Calculated properties

At the HSE06 on r2SCAN geometries level, an O atom (bonded to 1 In, 1 Ga and 2 Zn; 3.90 Å from the defect) at an O vacancy holding one H (charge +1; as H on metal; the missing O was bonded to 2 In, 1 Ga and 1 Zn; nearest metals Zn at 1.8 Å, In at 2.0 Å, In at 2.1 Å, Ga at 2.8 Å and Ga at 3.5 Å) in amorphous indium gallium zinc oxide with an atomic ratio of In:Ga:Zn = 3:1:2 (remark: such values missed their lab check; a learned potential made the glass) shows a quadrupole coupling C_Q of ¹⁷O of -2.61 MHz.

According to HSE06 on r2SCAN geometries, an O atom (bonded to 1 In and 2 Ga; 3.01 Å from the defect) at an O vacancy holding two H (charge +2; as one H on metal and a hydroxyl; the missing O was bonded to 1 In, 1 Ga and 1 Zn; nearest metals Ga at 1.8 Å, In at 2.1 Å, Zn at 2.6 Å, Ga at 3.1 Å and Zn at 3.8 Å) in amorphous InGaZnO4 of low density (4.75 g/cm³) (remark: such values missed their lab check; a learned potential made the glass) has a quadrupole coupling C_Q of ¹⁷O of 5.20 MHz.

According to HSE06 on r2SCAN geometries, an O atom (bonded to 2 In, 1 Ga and 1 Zn; 3.07 Å from the defect) at interstitial H (charge -1; as H on metal; nearest metals In at 1.8 Å, In at 1.9 Å, Ga at 2.8 Å, In at 3.4 Å and Ga at 3.5 Å) in amorphous indium gallium zinc oxide with an atomic ratio of In:Ga:Zn = 2:1:1 (remark: such values missed their lab check; a learned potential made the glass; usually not the lowest form at this charge) has a quadrupole coupling C_Q of ¹⁷O of 2.67 MHz.

According to r2SCAN with semicore states, an O atom (bonded to 3 Ga at 1.79 to 1.94 Å) in Ga2O3 in the amorphous state (defect-free, melt-quenched sample 1) (remark: such values missed their lab check; a learned potential made the glass) has a quadrupole coupling C_Q of ¹⁷O of 5.02 MHz.